According to LDA (VWN), ReNi7 [Fm-3m] has a magnetization M of 0.1 μB per atom.
At the r2SCAN level, La3CuHfSe7 [P63] shows a conduction-band effective mass of 0.78 mₑ.